First-principles data

Calculations on the reaction [C11H19O2]* + Hf(NMe2)4 → NMe2* + [C11H19O2]Hf(NMe2)3* (Hf(NMe2)4 = tetrakis(dimethylamido)hafnium) at a full inhibitor layer of 2,2,6,6-tetramethyl-3,5-heptanedione (enol) (bound by Hthd → C11H19O2* + ½ H2; 1.3 per nm²) on clean Cu(111) (1.48 nm² surface unit cell) with optB88-vdW//r2SCAN+rVV10 (remark: not checked against measurements; an unconfirmed saddle) yield a transition-state energy relative to the separated reactants of -1.61 eV.
With transition-state theory on optB88-vdW//r2SCAN+rVV10, we obtain for the reaction benzaldehyde → C7H6O(CH3)* (in which the surface's Si-C bond parts, with what it took from the surface in brackets) on methylated amorphous SiO$_{2}$ as a model for SiOCH, with 2.8 Si–CH$_{3}$ nm⁻² and 1.4 OH nm⁻² (1.45 nm² supercell, gas pressure 10 Pa) (remark: r2SCAN+rVV10 missed its lab check on sticking probabilities; a lower, reacted state exists; one patch of a glass that a learned potential made; the slab may have a lower form; with estimated vibrations) a base-10 logarithm of the unimolecular rate constant from the adsorbed state in s⁻¹ at 250 °C of -17.1.
Calculations on gaseous SiH2FBr (name: bromofluorosilane) with ωB97M-V//ωB97X-D3(BJ) yield a proportion of Br 4p character in the vertically ionised molecular orbital of 83 %, a proportion of H 1s character in the vertically ionised molecular orbital of 15 % and a r$_{rms}$ (ionized orbital, vertical ionization) of 1.6 angstrom.
Calculations on the aqueous half-reaction [VOCl2(OH)(H2O)2] + H⁺ + e⁻ ⇌ [VOCl2(H2O)3] with PBE0-D3(BJ)/SMD//B3LYP-D4 with 12 explicit outer waters (remark: the method's mean absolute error on like measurements is 0.19 V; a species may have a lower form) yield an E⁰ vs. standard hydrogen electrode of 1.35 V.
Calculations on an H atom (of a hydroxyl; nearest O at 0.970 and 2.21 Å; its O has In at 2.31 Å (which has 6 O), In at 2.32 Å (6 O), In at 2.49 Å (6 O)) at interstitial H (charge -1; as a hydroxyl; nearest metals In at 2.6 Å, In at 2.7 Å, In at 2.7 Å, In at 2.8 Å and In at 2.9 Å) in amorphous In$_{2}$O$_{3}$ with HSE06 on r2SCAN geometries (remark: such values missed their lab check, which had only other elements; a learned potential made the glass; it may ionize in a larger cell; metals trap two of the electrons, and in HSE06 such forms are almost never as stable as charge +1) yield a ²H quadrupolar coupling constant (C_Q) of 0.291 MHz and an electric-field-gradient (EFG) asymmetry η of 0.03.
With ωB97M-V without VV10//ωB97X-D3(BJ), we obtain for gaseous Si(OEt)2 (name: diethoxosilicon) (remark: not checked against measurements) an orientationally averaged static electronic polarizability of 13.2 Å³.
Calculations on the gas-phase reaction Hf(CH3)2Cp2 + Si(OH)(CH3)(OSiH3)2 → Hf(OSi(CH3)(OSiH3)2)(CH3)2Cp + CpH (second reactant: a molecular model of a silanol beside a methyl; surface modeled: a low-k organosilicate) with ωB97M-V//ωB97X-D3(BJ) yield an Eckart tunnelling factor κ at 100 °C for the highest TS of 3.3, an Eckart tunnelling factor κ at 200 °C for the highest TS of 2, an Eckart tunnelling factor κ at 300 °C for the highest TS of 1.6 and an Eckart tunnelling factor κ at 400 °C for the highest TS of 1.4.
Calculations on the aqueous conversion of [MoO2(C6H5O3)(OH)(H2O)] (distorted octahedral, singlet, ligand bound by 1 carbonyl O and 1 phenolic O) to [MoO2(C6H5O3)(OH)] (trigonal bipyramidal, singlet, ligand bound by 1 carbonyl O and 1 phenolic O) (balanced by liquid water; ligand, in any protonation state: maltolate) with ωB97M-V/SMD//B3LYP-D4 with no outer waters (remark: not checked against measurements) yield a standard Gibbs energy change (ΔG°, 25 °C) of 3.6 kJ/mol.
With optB88-vdW//rev-vdW-DF2, we obtain for the reaction Mo(PhEt)2* → Mo(cyclo[C(CHCH3)CHCHCHCHCH])(PhEt)* + H* on Mo(110) precovered with 1.1 PhEt per nm² (1.75 nm² cell, PhEt: ethylbenzene) (remark: the same calculation in rev-vdW-DF2 missed its lab check on clean surfaces' barriers) a transition-state energy relative to the adsorbed reactant of 0.28 eV and a change in apparent activation energy relative to the clean surface, both measured from the gas phase of 0.14 eV.
With r2SCAN+rVV10, we obtain for a (110)-oriented TiO$_{2}$/SnO$_{2}$ superlattice in the rutile structure (2 cation layers alternating with 1, no applied stress, P2/m space group) (remark: not checked against measurements; the rutile cell can't hold a distortion that may lower it) an avg. bond distance for Ti of 1.956 angstrom, a shortest Ti bond length of 1.843 angstrom, an effective coordination number of Ti of 5.6, a Δr$_{max}$(Ti) from the ideal site of 0.19 angstrom, an avg. bond distance for Sn of 2.027 angstrom and a shortest Sn bond length of 2.006 angstrom.
Calculations on the reaction SiHCl3(g) → SiHCl2* + Cl* (dissociative adsorption) at the two atoms of one dimer (bare Ge and bare Ge) on otherwise Cl-passivated Ge(001)-2×1 surface (surface cell area 2.56 nm²) with r2SCAN+rVV10 yield a zero-point vibrational contribution to the activation energy out of the adsorbed precursor state of -0.01 eV, a zero-point correction to E$_{TS}$, with the separated reactants as the zero of energy of 0.01 eV, a zero-point correction to E$_{ads}$ before reaction of 0.02 eV and a zero-point vibrational energy (ZPVE) correction to the reaction energy of the product relative to the separated reactants of 0.02 eV.
Calculations on Ti(NH$_{3}$)Cl$_{4}$ adsorbed on TiN(100) exposing both N and Ti atoms with rev-vdW-DF2 (remark: this method missed its lab check) yield a formation energy (reference phases: Ti(s), HCl(g), NH$_{3}$(g), H$_{2}$(g)) of -9.63 eV.